{"compound": "BaILuO₆", "space_group": "P312", "method": "WC", "remark": "doubtful", "hole conductivity effective mass (directional harmonic mean) [m_0]": 5.478}
{"compound": "alpha-nitrogen (N)", "system": "-3.6% axial strain along [110] at fixed cross-section", "method": "r2SCAN+D3(BJ)", "remark": "doubtful", "hole conductivity effective mass (directional harmonic mean) [m_0]": 6.968}
{"compound": "CaMg₂P₂", "space_group": "I4/mmm", "method": "LMBJ", "hole conductivity effective mass (directional harmonic mean) [m_0]": 0.489}
{"compound": "Hg₃PbS₄", "space_group": "P-43m", "method": "BLYP", "hole conductivity effective mass (directional harmonic mean) [m_0]": 1.532, "G_VRH [GPa]": 8.35, "VRH Young's modulus [GPa]": 23.29, "elastic stiffness constant C11 [GPa]": 46.21, "elastic stiffness constant C12 [GPa]": 32.45}